## ordered Ga0.5Al0.5Sb (space group P-4m2), aluminum-site carbon, an ordered alloy
G0W0@r2SCAN + r2SCAN+rVV10 relaxation energies results
remark: spin-orbit coupling matters here, and is left out; not converged with the cell's size; not checked against measurements
donor level (1+/0) above E_v: 0.73 eV